DFT results

With DFT (PBE), we obtain for CuPt-ordered InGaSb2 (space group R3m) a unit-cell edge length a of 4.546 angstrom, a unit cell dimension c of 22.31 angstrom, a crystal density of 5.341 g/cc, an avg. NN distance r_NN of 2.741 angstrom and an average distance from Ga to its 4 nearest neighbors of 2.739 angstrom.
Calculations on SnSiO4 (space group P-421m) with rigid-ion Morse (force field) yield a V/N of 10 Å3/atom.